First-principles data

α-cristobalite SiO2(101) with 4.9 F per nm², after replacing 2.5 O per nm² by 2 F each (1.63 nm² cell) was studied in r2SCAN+rVV10, where its surface-modification-induced change in vacuum level relative to the electrostatic potential at the slab center equals 0.08 eV. Within r²SCAN, a Zn atom (bonded to 5 O; 2.90 Å from the defect) at interstitial H (charge -1; as H on metal; nearest metals In at 1.9 Å, In at 1.9 Å, Zn at 2.8 Å, Zn at 2.9 Å and In at 3.1 Å) in non-crystalline In-Zn oxide of metal composition In:Zn = 5:1 (remark: such values missed their lab check; a learned potential made the glass; usually not the lowest form at this charge; includes a lasting rearrangement of the glass) is found to have a ⁶⁷Zn quadrupolar coupling constant C_Q of -21.1 MHz and a quadrupolar asymmetry parameter η_Q of 0.55. Within harmonic transition-state theory on RPBE//rev-vdW-DF2, Al(CH3CH(CH2)CH3)(Me-amd)* → Al(CH3CH(CH2)CH3)* + Me-amd* on the Al/Co-terminated CoAl(110) surface (Me-amd: N,N'-dimethylacetamidinate) is found to have a log10 of the forward rate constant in s⁻¹ at 200 °C of 8.0, a log10 of the forward rate constant in s⁻¹ at 300 °C of 8.6, a log10 of the forward rate constant in s⁻¹ at 400 °C of 9.1 and a base-10 logarithm of the per-site reverse rate constant in s⁻¹ at 300 °C and unit coverages of 7.2. The reaction O(surface) + Cl2(g) → 2 Cl(surface) + 1/2 O2(g) on initially clean amorphous HfO2 with 2.5 O atoms per nm² each replaced by 2 Cl (simulation cell with a 1.20 nm² cross-section parallel to the surface) was studied in RPBE//r2SCAN+rVV10 (remark: not checked against measurements; a rebuilt layer, which a real surface needn't reach; one patch of a glass that a learned potential made), where its ΔE_r averaged over coverage from 0 to this value equals -0.78 eV. the gas-phase reaction [GaPh3]2 → 2 GaPh3 was studied in ωB97M-V//PBE0-D3(BJ) (remark: not checked against measurements; the dimer is a loose pair), where its 298 K dissociation enthalpy equals 69.1 kJ mol⁻¹, its free energy change ΔG for the reaction at 298 K, 1 bar equals 7 kJ mol⁻¹, its free energy change ΔG for the reaction at 500 K, 1 bar equals -39 kJ mol⁻¹ and its free energy change ΔG for the reaction at 700 K, 1 bar equals -85 kJ mol⁻¹. Within rev-vdW-DF2//r2SCAN+rVV10, iodoethane adsorbed on a-Si3N4 with 4.3 NH2/nm² and 4.3 NH/nm² (cell footprint 1.16 nm²) (remark: not checked against measurements; one patch of a glass that a learned potential made; the slab has a lower form) is found to have a ΔE_ads for the molecularly adsorbed state (negative = stable) of -0.52 eV. Within ωB97M-V//ωB97X-D3(BJ), gaseous CuCl(CNMe) (name: chloro(methyl isocyanide)copper) (remark: not checked against measurements; unsure, as CCSD(T) disagrees; the double hybrid and the other functionals disagree) is found to have an IE_ad of 8.98 eV. Within r2SCAN+rVV10, a β-Ga2O3 film (C2/m phase, (100) orientation, free-standing, 4 cation layers) (indexed with a = 12.2 Å, b = 3.0 Å, c = 5.8 Å, no adsorbates) (remark: not checked against measurements) is found to have a surface stress component parallel to the 3.04 Å lattice vector (positive = tensile) of 3.38 N/m, a surface stress σ_s perpendicular to the 3.04 Å cell vector (negative if compressive) of 1.68 N/m and a magnitude of the surface stress f_xy (x along the 3.04 Å cell edge) of 0.00 N/m. Within B3LYP-D4/C-PCM, the second intermediate in the aqueous cleavage of the Si-O bond of SiF2-O in the ring SiF2O(SiH2O)2 (a cluster model of strained SiO2) by H3PO4 (3 further explicit waters, etchant at 1 mol/L, associative path; at this point: adduct) is found to have an interatomic distance r(Si-O) for the bond to the departing group of 2.007 Å. Within HSE06 on r2SCAN geometries, an O atom (bonded to 3 In; 3.94 Å from the defect) at interstitial H (charge -1; as H on metal; nearest metals In at 1.8 Å, Ga at 2.7 Å, Zn at 2.9 Å, Ga at 2.9 Å and In at 2.9 Å) in amorphous InGaZnO4 cooled from the melt at 3 K/ps (remark: such values missed their lab check; a learned potential made the glass; usually not the lowest form at this charge; includes a lasting rearrangement of the glass) is found to have a C_Q (e²qQ/h) of ¹⁷O of 5.67 MHz. Within harmonic transition-state theory on RPBE//rev-vdW-DF2, CH3CH(CH3)CH(CH3)CH3* dissociation to CH3CH(CH3)C(CH3)CH3* + H* over the Ru/Si-terminated CsCl-type RuSi(110) slab (remark: the barrier may be too low, as DFT didn't follow the whole path; the reactant is unbound in this method, so this means little) is found to have a log10 of the forward rate constant in s⁻¹ at 200 °C of -6.4, a log10 of the forward rate constant in s⁻¹ at 300 °C of -3.2 and a log10 of the forward rate constant in s⁻¹ at 400 °C of -0.9. The reaction Cl* + H* → HCl(g) (recombinative desorption) at an adatom and the nearest rest atom (Ge-Cl and Ge-H) on otherwise clean Si(111)-2x2 adatom structure (cell cross-section 1.54 nm² parallel to the surface) was studied in r2SCAN+rVV10, where its zero-point energy correction to the activation energy equals -0.11 eV and its zero-point vibrational energy (ZPVE) correction to the reaction energy for forming the separated products equals -0.07 eV.